DFT results

DFT-r2SCAN run on low-density amorphous InGaZnO4 (5.53 g/cm³), In atom (bonded to 5 O; 3.57 Å from the defect) at an O vacancy holding one H (charge -1; as H on metal; the missing O was bonded to 2 In and 1 Zn; nearest metals In at 2.0 Å, In at 2.1 Å, Zn at 2.7 Å, Zn at 3.5 Å and In at 3.6 Å) (remark: not checked against measurements; a learned potential made the glass; it may ionize in a larger cell; metals trap two of the electrons, and in HSE06 such forms are almost never as stable as charge +1; without the cell's charged background, about 0.2 eV higher per unit of positive charge; with the core hole its sign may differ) finished: initial-state indium 1s core-electron binding energy minus its mean value in the film without defects = 0.26 eV, In 1s binding energy shift without final-state effects, relative to the same atom in the absence of the defect = -0.27 eV
rev-vdW-DF2 run on CpH adsorbed on Si-terminated tetragonal MoSi2(112) finished: ΔE_ZPE,ads = 0.06 eV, net adsorbate charge (Bader partitioning of the electron density) = -1.06 e, adsorption-induced work function change at a coverage of one adsorbate per 1.24 nm² = -0.37 eV, upper end of the adsorbate's harmonic vibrational spectrum = 3108 1/cm
B2GP-PLYP-D3(BJ)//ωB97X-D3(BJ) run on gas-phase dissociative electron attachment e⁻ + HfCl3(SMe) → HfCl2(SMe) + Cl⁻ (remark: not checked against measurements) finished: thermochemical threshold at 0 K = 1.86 eV
r²SCAN+rVV10//rev-vdW-DF2 run on adlayer of Me-amd on Sc/Si-terminated ScSi(010) (axes c < a < b), 1.6 nm² cell, Me-amd: N,N'-dimethylacetamidinate (remark: not checked against measurements; a forced packing, past saturation) finished: average formation energy ΔE_form per adsorbed species at 4.4 adsorbates/nm², with gaseous CH4, NH3 and H2 as references = 3.41 eV